| formula | symmetry | theory | remark | formation energy [eV per atom] |
|---|---|---|---|---|
| monoclinic AlAsPSc | Cm | r2SCAN | - | -0.87 |
| orthorhombic Ag<sub>2</sub>BiSbSe<sub>4</sub> | Cmme | r2SCAN | - | -0.23 |
| rhombohedral AsBiS<sub>3</sub> | R3m | r²SCAN+D4 | - | -0.25 |
| tetragonal intermetallic Ba<sub>2</sub>AuAg<sub>3</sub>Pb<sub>4</sub> | P-4m2 | r2SCAN | - | -0.38 |
| In4Ga2P5As | P3m1 | HSE06 | - | -0.35 |
| rhombohedral In<sub>2</sub>MgO<sub>6</sub>Si | R-3 | RPA@r²SCAN | - | -2.35 |
| tetragonal intermetallic LaPdAl<sub>5</sub> | P4/mmm | PBEsol | - | -0.48 |
| hexagonal intermetallic Ag<sub>12</sub>Al<sub>5</sub>Ga | P-62m | LDA | doubtful: it includes the strain energy of another functional's geometry | -0.12 |
| trigonal BCGa<sub>2</sub>Nb<sub>4</sub> | P312 | MACE-MPA-0 (machine-learned potential) | - | -0.53 |
| rhombohedral BaIPZr | R3m | PBEsol | - | -1.18 |
| monoclinic S<sub>7</sub>Sn<sub>3</sub>TeZr | Pm | HSE06+D3(BJ) | doubtful: it includes the strain energy of another functional's geometry | -0.79 |
| rhombohedral Ge<sub>2</sub>Si<sub>5</sub> | R3m | PBEsol | - | 0.01 |